Simulation summary

* Ge2H4O2SSe (Pc, #7): r²SCAN+D3(BJ) formation energy -0.30 eV/atom
* IrIn4 (Im-3m, #229): DFT-LDA formation energy -0.03 eV/atom
* antiperovskite Lu3AlC (Pm-3m): DFT-LDA formation energy -0.47 eV/atom
* Ga2Al4N3P3 (P3m1, #156): r2SCAN meta-GGA formation energy -0.70 eV/atom
* Ti5W3CN3 (Imm2, #44): DFT (PBEsol) formation energy -0.88 eV/atom
* Hg3Be2Se4Te (Imm2): r2SCAN meta-GGA formation energy -0.42 eV/atom
* L12 TiPt3 (Pm-3m, #221): OFR2 formation energy -0.89 eV/atom
* RhAgRu6 (P2/m): r2SCAN meta-GGA formation energy 0.24 eV/atom
* Pt4Ge (P-1, #2): r2SCAN meta-GGA formation energy -0.19 eV/atom
* ZnSb2 (P-3m1, #164): HSE06 hybrid DFT (remark: doubtful: it includes the strain energy of another functional's geometry) formation energy 0.11 eV/atom
* TiVMo2N2 (Amm2, #38): HSE06 hybrid DFT formation energy -0.74 eV/atom
* GaAlO3 (Pnma, #62): SCAN (remark: doubtful: it includes the strain energy of another functional's geometry) formation energy -2.66 eV/atom